Calculated properties

LDA run on bilayer of α-In2Se3-type Al2Se3 (fourfold side down) in AbBcA AbBcA stacking, stacking listed bottom to top, anions in uppercase (remark: not checked against measurements; rough, as the gap is nearly or fully closed) finished: energy relative to AbBcA BcCaB stacking = 58.55 meV per unit cell, interlayer distance between facing atomic planes = 3.853 Å, Δφ (electrostatic potential in vacuum, above minus below) = -3244.8 mV